First-principles data

1. Mo$_{6}$BaKS$_{6}$ (#174): r²SCAN ρ 5.359 g cm⁻³, mean nearest-neighbour distance 2.630 Å, lattice constant a 8.739 Å, c-axis length 4.424 Å, average nearest-neighbor distance at the 4-coordinate S site 2.569 Å
2. NbMoC2 (P-6): r²SCAN ρ 8.080 g cm⁻³, mean nearest-neighbour distance 2.211 Å, lattice constant a 5.161 Å, c-axis length 5.690 Å
3. MoMn$_{2}$S$_{4}$Se$_{2}$ (#156): rev-vdW-DF2 ρ 5.052 g cm⁻³, mean nearest-neighbour distance 2.368 Å, lattice constant a 3.164 Å, c-axis length 18.66 Å, average nearest-neighbor distance at the 6-coordinate Mn site 2.295 Å
4. Sb$_{2}$TeO$_{6}$ (#68): HSE06 ρ 6.397 g cm⁻³, mean nearest-neighbour distance 2.000 Å, lattice constant a 5.504 Å, lattice parameter b 15.93 Å, c-axis length 5.530 Å, average nearest-neighbor distance at the 4-coordinate Te site 1.828 Å
5. AgSr$_{2}$LiP$_{2}$ (#38): r²SCAN ρ 4.274 g cm⁻³, mean nearest-neighbour distance 2.756 Å, lattice constant a 8.213 Å, lattice parameter b 8.770 Å, c-axis length 15.19 Å
6. mercury telluride (HgTe) (#194), at p = 0.5 GPa: PBEsol ρ 8.231 g cm⁻³, ΔV/V -1.527 %; vs measured: HgTe (F-43m) at ambient pressure: density = 8.079 g/cm³ (single crystal, 290 K)
7. Nb4W2RhCu (R-3m): r²SCAN ρ 11.55 g cm⁻³, mean nearest-neighbour distance 2.748 Å, lattice constant a 4.515 Å, c-axis length 22.12 Å, average nearest-neighbor distance at the 8-coordinate Rh site 2.772 Å
8. A15 InNb$_{3}$, -1% isotropic strain within the (001) plane: r²SCAN ρ 8.827 g cm⁻³, mean nearest-neighbour distance 2.699 Å, shortest In–X distance (X in the first shell) 2.947 Å, distance from In to its farthest first-shell neighbor 2.976 Å, strain component in the direction normal to (001) 1.055 %
9. VSn$_{2}$TiSe$_{3}$S$_{5}$ (#6): r2SCAN+D3(BJ) ρ 4.605 g cm⁻³, mean nearest-neighbour distance 2.478 Å, lattice constant a 5.884 Å, lattice parameter b 3.521 Å, c-axis length 12.77 Å, angle β between the conventional lattice vectors a and c 90.47 deg
10. cubic Ti$_{3}$Sb: r²SCAN ρ 6.234 g cm⁻³, mean nearest-neighbour distance 2.682 Å, lattice constant a 5.209 Å, average nearest-neighbor distance at the 14-coordinate Ti site 3.027 Å; vs measured: a = 5.217 Å (A15)
11. Sn$_{2}$Cu$_{2}$YBa (#164): r²SCAN ρ 6.415 g cm⁻³, mean nearest-neighbour distance 2.894 Å, lattice constant a 4.620 Å, c-axis length 8.273 Å, average nearest-neighbor distance at the 3-coordinate Sn site 2.685 Å
12. CuIn$_{5}$Se$_{6}$S$_{2}$ (#160): r²SCAN ρ 5.660 g cm⁻³, mean nearest-neighbour distance 2.539 Å, lattice constant a 7.882 Å, c-axis length 19.23 Å, mean radius of the first coordination shell around the indium site 2.710 Å
13. TiMo$_{4}$STe$_{9}$ (#8): r2SCAN+rVV10 ρ 6.997 g cm⁻³, mean nearest-neighbour distance 2.647 Å, lattice constant a 23.27 Å, lattice parameter b 3.521 Å, c-axis length 9.403 Å, angle β between the conventional lattice vectors a and c 96.60 deg
14. Cu$_{2}$Zn$_{3}$O$_{5}$ (#71): r²SCAN ρ 6.660 g cm⁻³, mean nearest-neighbour distance 1.943 Å, lattice constant a 2.875 Å, lattice parameter b 3.735 Å, c-axis length 18.72 Å, mean radius of the first coordination shell around the zinc site 2.306 Å
15. Mg4Nb2Se9 (P63/m): HSE06 ρ 4.639 g cm⁻³, mean nearest-neighbour distance 2.492 Å, lattice constant a 6.672 Å, c-axis length 18.46 Å, mean radius of the first coordination shell around the selenium site 2.660 Å
16. ZrLiCsF$_{6}$ (#163): HSE06 ρ 3.352 g cm⁻³, mean nearest-neighbour distance 2.133 Å, lattice constant a 5.505 Å, c-axis length 13.03 Å
17. Al$_{2}$YB$_{5}$N$_{8}$ (#156): r2SCAN+D3(BJ) ρ 2.917 g cm⁻³, mean nearest-neighbour distance 1.649 Å, lattice constant a 2.733 Å, c-axis length 27.20 Å, average nearest-neighbor distance at the 3-coordinate Y site 1.999 Å
18. Al$_{3}$La$_{4}$ (#148): r²SCAN ρ 5.287 g cm⁻³, mean nearest-neighbour distance 3.099 Å, lattice constant a 14.32 Å, c-axis length 6.755 Å, average nearest-neighbor distance at the 14-coordinate Al site 3.606 Å
19. Al$_{6}$Ga$_{2}$Mn (#174): r²SCAN ρ 4.208 g cm⁻³, mean nearest-neighbour distance 2.526 Å
20. Hf3TiO8 (P-4m2): r²SCAN ρ 9.227 g cm⁻³, mean nearest-neighbour distance 2.013 Å, lattice constant a 3.521 Å, c-axis length 10.33 Å, average nearest-neighbor distance at the 4-coordinate Ti site 1.979 Å
21. Pt$_{3}$MnLa$_{2}$As$_{4}$ (#115), ↑↓↑↓ spin stacking of (110) planes: r²SCAN ρ 10.18 g cm⁻³, mean nearest-neighbour distance 2.692 Å
22. zinc-blende GaN (F-43m): PBEsol ρ 6.117 g cm⁻³, mean nearest-neighbour distance 1.947 Å, lattice constant a 4.497 Å, average nearest-neighbor distance at the 4-coordinate Ga site 1.947 Å; vs measured: density = 6.095 g/cm³ (zincblende), a = 4.503 Å (zinc blende, grown on cubic substrate)
23. In$_{3}$CuCo$_{4}$ (#156): r²SCAN ρ 8.598 g cm⁻³, mean nearest-neighbour distance 2.571 Å, lattice constant a 2.965 Å, c-axis length 16.33 Å, average nearest-neighbor distance at the 12-coordinate Co site 2.793 Å
24. Zr2TiCrN4 (Imma): r²SCAN ρ 6.583 g cm⁻³, mean nearest-neighbour distance 2.168 Å, lattice constant a 6.200 Å, lattice parameter b 6.244 Å, c-axis length 8.818 Å, average nearest-neighbor distance at the 6-coordinate Zr site 2.263 Å